DFT results

| Compound | Case | Theory | B-O bond length in the transition state (breaking bond) [Å] | abs(ν_imag) at the TS, rigid slab [cm^-1] | Transition-state net Bader charge of the adsorbate [e] | ZPVE correction to the forward barrier height [eV] |
|---|---|---|---|---|---|---|
| the reaction BO* → B* + O* on Ru(0001) | - | rev-vdW-DF2 | 2.07 | 389 | -0.63 | -0.04 |
| decomposition of adsorbed BOC(CH3)(CHC(CH3)(O)) to adsorbed acetylacetonate and adsorbed atomic boron on the (110) surface of molybdenum | acac: acetylacetonate | rev-vdW-DF2 | 2.14 | 260 | -1.89 | -0.03 |
| BHOC(CH3)(CHC(CH3)(O))* → acac* + BH* on Ir(111) | acac: acetylacetonate | rev-vdW-DF2 | 2.19 | 225 | -0.17 | -0.07 |